Computed values

Q: What does RPBE//rev-vdW-DF2 give for the surface reaction Al(CH₃)₃F(ads) + TiF₃(ads) → Al(CH₃)₂F(ads) + Ti(CH₃)F₃(ads) on Al-terminated Al₃Ti(110) (remark: this method puts whole depositions too far uphill)?
A: The reaction energy at infinite separation of the adsorbed species is -0.64 eV.

Q: What does r2SCAN+rVV10 give for the reaction MoF6 → MoF6* (between the inhibitors) at a full inhibitor layer of butanal (bound by butanal → C4H7O* + ½ H2; 5.6 per nm²) on bare TiN(100) (1.78 nm² cell) (remark: not checked against measurements)?
A: The ΔE_rxn (separated reactants → adsorbed products) is -3.45 eV.

Q: What does PBE0-D3(BJ) on r2SCAN+rVV10 geometries give for the reaction Ge-S + HF → Ge-F + H-S of one molecule with one Ge-S bond in vitreous GeS₂ (avg. over 3 typical bond sites) (remark: the same calculation in r2SCAN+rVV10 missed its lab check on reaction energies; a learned potential made the glass)?
A: The energy of reaction from the separated gas molecule and glass, negative when energetically favored is 0.11 eV.

Task: estimate the HSE06-D3(BJ)//r2SCAN+rVV10 result for the reaction H* + H* → H2(g) (recombinative desorption) at two neighbouring top atoms (Si-H and Si-H) on H-covered 4H-SiC(0001) (cell cross-section 0.98 nm² parallel to the surface) (remark: not checked against measurements).
Answer: reaction energy with products at infinite separation 3.36 eV